Calculated properties

Q: What does r2SCAN give for the (001) surface of MgB4 in Pnma (7.4 Å film)?
A: The ionization potential is 3.68 eV.

Q: What does HSE06 give for the monoclinic InGaAl2O6 (100) surface in #15 (8.0 Å thick layer)?
A: The ionization potential is 8.41 eV.

Task: estimate the r2SCAN+SOC result for a hexagonal TiSe(11-20) slab in P-6m2 (thickness t = 6.7 Å).
Answer: ionization potential 3.89 eV

Task: estimate the TASK result for a neutral vacancy on the oxygen sublattice (site 1 of 3) in a sheet of As$_2$O$_3$ (simulation box of 20 atoms).
Answer: ionization potential 5.45 eV

Q: What does HSE03 give for a hexagonal MgCdZnS$_3$(10-10) slab in P6$_3$mc (thickness t = 6.9 Å)?
A: The ionization potential is 4.94 eV.

Task: estimate the PBEsol result for a rhombohedral Mg$_2$Pb$_3$S$_3$Se$_2$(11-20) slab in R-3m (thickness t = 4.0 Å).
Answer: ionization potential 5.33 eV

Q: What does vdW-DF-cx give for a 2D slab of monoclinic SnPO$_3$F in P2$_1$/c (2-layer-thick film)?
A: The ionization potential is 6.62 eV.

Task: estimate the N12 result for the (110) surface of NaBi3O4Br2 in Amm2 (5.9 Å film).
Answer: ionization potential 4.77 eV

Task: estimate the HSE06+D3 result for a 2D slab of trigonal ScAgP$_2$Se$_6$ in P-31c (4-layer-thick film) (remark: doubtful: the cell may not be fully relaxed).
Answer: ionization potential 6.36 eV

Q: What does r2SCAN give for an orthorhombic Hg$_2$Zn$_3$Se$_4$Te(010) slab in Imm2 (thickness t = 4.2 Å)?
A: The ionization potential is 5.02 eV.

Task: estimate the r2SCAN result for a hexagonal YbCuSb(11-20) slab in P6$_3$mc (thickness t = 4.5 Å) (remark: 4f levels left out).
Answer: ionization potential 3.95 eV

Q: What does HISS+SOC give for a (110) film of KNa2Sb (about 8 Å thick)?
A: The ionization potential is 3.42 eV.

Task: estimate the HISS result for a sheet of InGaSe2 in Pmm2 (1 layer).
Answer: ionization potential 6.59 eV

Q: What does PBEsol+D3(BJ) give for a trigonal ordered InP$_{0.75}$As$_{0.25}$(11-20) slab in P3m1 (thickness t = 10.5 Å)?
A: The ionization potential is 5.18 eV.

Task: estimate the r2SCAN result for a tetragonal Ca$_4$AlSn$_3$(101) slab in I4/mcm (thickness t = 10.6 Å).
Answer: ionization potential 3.39 eV

Task: estimate the HISS result for the (11-20) surface of InGa3P3As in R3m (5.9 Å film).
Answer: ionization potential 5.95 eV

Task: estimate the PBEsol result for a monoclinic SrS$_2$(010) slab in C2/c (thickness t = 6.7 Å).
Answer: ionization potential 3.96 eV

Q: What does N12 give for a 2D slab of monoclinic RhSbSe$_4$ in C2/m (4-layer-thick film)?
A: The ionization potential is 5.12 eV.

Task: estimate the HSE06 result for a tetragonal ordered PbSe$_{0.8}$Te$_{0.2}$(001) slab in I4/mmm (thickness t = 15.4 Å).
Answer: ionization potential 4.53 eV

Task: estimate the HSE06 result for a 2D slab of monoclinic ordered GeSe$_{0.75}$Te$_{0.25}$ in P2$_1$/m (2-layer-thick film).
Answer: ionization potential 4.87 eV

Task: estimate the LDA result for a rhombohedral ordered In$_{0.25}$Al$_{0.75}$Sb(11-20) slab in R3m (thickness t = 6.6 Å).
Answer: ionization potential 4.95 eV

Q: What does HISS give for an orthorhombic Ga$_2$NP(110) slab in Pmc2$_1$ (thickness t = 9.1 Å)?
A: The ionization potential is 6.11 eV.

Q: What does LDA give for a 2D slab of rhombohedral SiP in R-3m (2-layer-thick film)?
A: The ionization potential is 5.41 eV.

Task: estimate the AM05 result for the (100) surface of Rb5Au3O2 in Pbam (7.3 Å film).
Answer: ionization potential 2.36 eV